First-principles data

| Compound | Symmetry | Method | Saturation magnetic polarisation Js [T] |
|---|---|---|---|
| Cu2Ce2O2TeSe | No. 99 | r²SCAN | 0.15 |